Bi2Se3/GeH bilayer | r2SCAN+rVV10 with HSE06 band edges (remark: unreliable, as it has next to no gap) | conduction band lineup (top layer measured from the bottom layer) -2.25 eV
PdS2/HfSe2 bilayer | r2SCAN+rVV10 with HSE06 band edges | conduction band lineup (top layer measured from the bottom layer) 0.741 eV
ZrNCl/Sb2Te3 bilayer | r2SCAN+rVV10 with HSE06 band edges | conduction band lineup (top layer measured from the bottom layer) -0.0669 eV
SnS2 on WSe2 | r2SCAN+rVV10 with HSE06 band edges | conduction band lineup (top layer measured from the bottom layer) -1.35 eV
In2Se3-tet/WSe2 bilayer | r2SCAN+rVV10 with HSE06 band edges | conduction band lineup (top layer measured from the bottom layer) -0.452 eV
MoTeS/MoxW1−xTe2 (x = 0.25) bilayer | r2SCAN+rVV10 with HSE06 band edges (remark: unreliable, as it has next to no gap) | conduction band lineup (top layer measured from the bottom layer) -0.985 eV
WTeS/WTe2 bilayer | r2SCAN+rVV10 with HSE06 band edges | conduction band lineup (top layer measured from the bottom layer) -0.713 eV
SiH on HfNBr | r2SCAN+rVV10 with HSE06 band edges | conduction band lineup (top layer measured from the bottom layer) 1.38 eV
MoO3/WSeS bilayer | r2SCAN+rVV10 with HSE06 band edges (remark: unreliable, as it has next to no gap) | conduction band lineup (top layer measured from the bottom layer) -1.76 eV
SnS/GaS bilayer | r2SCAN+rVV10 with HSE06 band edges | conduction band lineup (top layer measured from the bottom layer) 0.566 eV
BiOBr/HfSeS bilayer | r2SCAN+rVV10 with HSE06 band edges | conduction band lineup (top layer measured from the bottom layer) -0.0994 eV
WTeS/MoxW1−xSe2 (x = 0.5) bilayer | r2SCAN+rVV10 with HSE06 band edges | conduction band lineup (top layer measured from the bottom layer) -0.688 eV
PdS2/MoTe2 bilayer | r2SCAN+rVV10 with HSE06 band edges | conduction band lineup (top layer measured from the bottom layer) -0.235 eV
SiH/BiBrTe bilayer | r2SCAN+rVV10 with HSE06 band edges | conduction band lineup (top layer measured from the bottom layer) 1.85 eV
PtSe2/Bi2Te2S bilayer | r2SCAN+rVV10 with HSE06 band edges | conduction band lineup (top layer measured from the bottom layer) 0.868 eV
WTeS/MoSeTe bilayer | r2SCAN+rVV10 with HSE06 band edges | conduction band lineup (top layer measured from the bottom layer) -0.893 eV